Computed values

Q: What does DFT-r2SCAN give for Ca2PbCl6 (P-6, #174)?
A: The volume is 23.4 Å³/atom.

Task: estimate the DFT-r2SCAN result for BaSi(BO3)2 (C2/c, #15).
Answer: net magnetic moment 0.00 μB/atom